Calculated properties

compound; space group; theory; result; experimental value
Al3BC3; P63/mmc, hexagonal; r²SCAN; "pressure coefficient of the band gap dE_g/dP 3.2 meV/GPa; calculated hydrostatic deformation potential of the gap (dE_g/dlnV) -0.51 eV; calculated dE_g^dir/d ln V -0.17 eV; bulk modulus (K) 159 GPa"; Al3BC3 (phase not stated): bulk modulus = 123 GPa (ceramic)
TlAgCoCl4; I-4; r²SCAN+U+rVV10; electron band mass 24.00 m₀; -
KLiBaCl4; P21/m, monoclinic; r²SCAN+rVV10 shifted to the HSE06 gap; "static refractive index n(0) 1.68; electronic dielectric constant 2.81; index of refraction at 589 nm 1.70; double refraction at long wavelengths 0.026; birefringence at a wavelength of 589 nm 0.028; V_d 47"; -
Cs2CuAs; Cmcm, orthorhombic; r²SCAN+rVV10; ΔE_f -0.45 eV/atom; -